DFT results

We ran transition-state theory on optB88-vdW//r²SCAN+rVV10 on the reaction HfCl4 → HfCl3* + Cl* at a full inhibitor layer of CF3C2H4SH (bound by CF3C2H4SH → C3H4SF3* + ½ H2; 6.1 per nm²) on Cu(111) (clean surface) (1.48 nm² cell, gas at 10 Pa) (remark: not checked against measurements; a higher saddle may lie on the way; a surface atom is drawn up, over an unknown barrier; an unconfirmed saddle; with estimated vibrations) and found that its base-10 logarithm of the unimolecular rate constant from the adsorbed state in s⁻¹ at 250 °C is -16.3.
We ran transition-state theory on rev-vdW-DF2//r²SCAN+rVV10 on the reaction O-[C6H12BO2]* + MoO2Cl2 → O-MoOCl2(O[C6H12BO2])* at a full inhibitor layer of pinacolborane (bound by HBpin + H* → BC6H12O2* + H2; 2.7 per nm²), less one molecule per cell, on a-Al2O3 (7.2 OH/nm²) (1.11 nm² cell, gas at 10 Pa) (remark: not checked against measurements; one patch of a glass that a learned potential made; the slab has a lower form; with estimated vibrations) and found that its base-10 logarithm of the unimolecular rate constant from the adsorbed state in s⁻¹ at 400 °C is -1.8.